| Crystal | Case | Functional | Remark | Result |
|---|---|---|---|---|
| InGaZnO4 in the amorphous state | O atom (bonded to 2 In and 1 Ga at 1.88 to 2.22 Å), defect-free, quenched sample 1 | LAK on r²SCAN geometries | such values missed their lab check; a learned potential made the glass | quadrupole coupling C_Q of ¹⁷O 3.90 MHz |
| dried a-SiO2 with strained, exposed Si atoms and 1.4 free OH groups per nm² | surface O atom (bonded to Si, and to C of the adsorbate; 0.2 Å below the adsorbate-free surface's top heavy atom) beside reacted butanal (inserted into a surface Si-O bond), coverage 0.69 per nm² | r²SCAN ΔSCF on r²SCAN+rVV10 geometries | its lab check passed, but had no case like this; one small patch, and a learned potential made the glass; the surface is metastable, as it has a lower form; other products may be lower | core-level O 1s binding energy (from the vacuum level of the adsorbate-free surface, calibrated to one measured line) 538.12 eV; core-level O 1s binding-energy shift (relative to the substrate's own line) -0.04 eV; initial-state part of the O 1s shift (relative to the substrate's own line) -0.06 eV; final-state (screening) part of the O 1s shift (relative to the substrate's own line) 0.02 eV |